Simulation summary

According to DFT-HSE06, TlCuAsO4 [C2/c, No. 15] has a max. abs. magnetic moment per Cu atom (within atomic spheres) of 0.74 μB.
At the DFT-r2SCAN level, La6ReO12 [R-3] shows a lanthanum 5d occupation number per atom of 1.1, a DOS-weighted average of E − E_VBM over occupied La 5d states of -3.92 eV, a lanthanum 4f occupation number per atom of 0.2, a DOS-weighted average of E − E_VBM over occupied La 4f states of -2.98 eV, a rhenium 5d occupation number per atom of 4.0 and a DOS-weighted average of E − E_VBM over occupied Re 5d states of -5.87 eV.
At the r2SCAN+rVV10 level, PbEuBr4 [R-3m, No. 166] shows a theoretical bandgap energy of 0.00 eV.
At the DFT-r2SCAN level, V4CrFe [P4/mmm, No. 123] shows a total magnetic moment per atom of 0.03 μB/atom.
According to DFT-r2SCAN, K3WO3F3 [R3] has an energy above the hull (EAH) of 0.0 meV atom⁻¹, an energy of cohesion of 4.93 eV/atom, a D_calc of 3.95 g/cc and a formation enthalpy with spin-orbit coupling of -2.754 eV/atom.
According to r2SCAN+U, CePaV2O8 [C2] has a formation enthalpy of -3.22 eV/atom.
According to r2SCAN+rVV10, LiTl3U2S6 [C2/m, No. 12] has a first-neighbor distance r(U–S) of 2.69 Å, a first-neighbor distance r(Li–S) of 2.76 Å and a first-neighbor distance r(Tl–S) of 3.17 Å.
At the DFT-r2SCAN level, Sc2Sb [P4/nmm] shows an absorption cross section per particle volume (C_abs/V) for a small sphere immersed in water, 400 to 700 nm of 14 μm²/μm³ and an absorption cross section per particle volume (C_abs/V) for a small sphere immersed in water, 700 to 1350 nm of 7.3 μm²/μm³.
According to r2SCAN+rVV10, LaScSb2 [R-3m] has a magnitude of CQ(Sc) of 0.432 MHz, a frequency of the uppermost Sc NQR line of 0.093 MHz, a Sb-site Vzz of 0.81 ×10²¹ V/m², a (Vxx − Vyy)/Vzz at the Sb site of 0.00, a magnitude of CQ(Sb) of 10.7 MHz and a frequency of the uppermost Sb NQR line of 3.21 MHz.
According to DFT-r2SCAN, CaBeF4 [I41/a] has an effective hole mass parallel to the ab plane of 8.6 mₑ and a hole effective mass along the c axis of 14 mₑ.
According to DFT-r2SCAN, Bi6Ti3MoO18 [P1, No. 1] has a DOS effective mass md* of the conduction band of 4.8 mₑ, an electron effective density of states (Nc) at 300 K of 2.6e+20 per cm³, an energy separation between the two lowest conduction bands of 0.19 eV, a mh* of 6.4 mₑ, a hole density-of-states effective mass of 8.5 mₑ and an effective valence band density of states (300 K) of 6.3e+20 per cm³.
According to DFT-r2SCAN, YIrGe [Pnma] has a formation enthalpy of -1.02 eV/atom.